Calculated properties

monoclinic As4 Ni2 Pd2 Ti1 Zr2 (No. 6) by r²SCAN => mean Bader charge on zirconium atoms 1.64 e, mean Bader charge on titanium atoms 1.47 e, mean Bader charge on nickel atoms -0.09 e, mean Bader charge on palladium atoms -0.60 e, mean Bader charge on arsenic atoms -0.84 e
M-gadolinium tantalate by r²SCAN => mean Bader charge on gadolinium atoms 2.24 e, mean Bader charge on tantalum atoms 2.95 e, mean Bader charge on oxygen atoms -1.30 e
monoclinic In3 Pu1 Te6 Y2 (No. 12) by r2SCAN+rVV10 => mean Bader charge on yttrium atoms 1.83 e, mean Bader charge on indium atoms 0.56 e, mean Bader charge on plutonium atoms 1.54 e, mean Bader charge on tellurium atoms -1.15 e
NiH4I2O10·6H2O (P21/c) by r2SCAN+rVV10 => mean Bader charge on nickel atoms 1.39 e, mean Bader charge on hydrogen atoms 0.64 e, mean Bader charge on iodine atoms 3.61 e, mean Bader charge on oxygen atoms -1.18 e